Calculations on a C atom (bonded to O and Mo, and to O of the surface) of intact adsorbed Mo(CO)6 on p(2×2)-O/Ir(111) (0.25 ML, fcc hollow) (coverage 0.98 per nm²) with RPBE ΔSCF on r2SCAN+rVV10 geometries (remark: not checked against measurements; partly dissociated, with a bond stretched by over 18%; at best metastable, as a reacted form is lower; a bond of the surface opens) yield a chemical shift ΔE_b of the C 1s photoelectron line after adding the work function of the surface without adsorbates, taking C attached to O and Mo in gas-phase Mo hexacarbonyl as zero of -0.94 eV. Calculations on a C atom (bonded to 3 F and C; one of 2 alike) of intact adsorbed hexafluoroacetylacetone (enol) on monoclinic ZrO2(-111) hydroxylated to 4.5 bridged OH groups/nm² (coverage 0.75 per nm²) with HSE06 ΔSCF on r2SCAN+rVV10 geometries (remark: not checked against measurements; at best metastable, as a reacted form is lower; a bond of the surface opens) yield a C 1s CLS (reference: C in gas-phase Hhfac, bonded to 3 F and C, heavy-neighbour distances 1.34, 1.34, 1.34, 1.52 Å) of -2.24 eV. Calculations on a C atom (in CH3Si; bonded to 3 H and Si) of reacted SiMeCl3 (split into CH3Si (on Al and Ru) and 3 × Cl (on Al and Ru)) on pristine RuAl(110) (coverage 1.00 per nm²) with PBEsol ΔSCF on r2SCAN+rVV10 geometries (remark: not checked against measurements; other products may be lower) yield a core-level C 1s binding-energy shift (relative to C bonded to 3 H and Si in gaseous SiMeCl3, after adding the adsorbate-free surface's work function) of -1.77 eV. With RPBE ΔSCF on r2SCAN+rVV10 geometries, we obtain for a C atom (bonded to 3 H, and to Al and 2 Ni of the surface) of intact adsorbed CH3 on pristine NiAl(110) (coverage 1.08 per nm²) (remark: not checked against measurements) a shift in C 1s core ionisation energy (binding energy plus adsorbate-free surface work function) relative to carbon attached to 4 H in CH4 gas of -2.12 eV.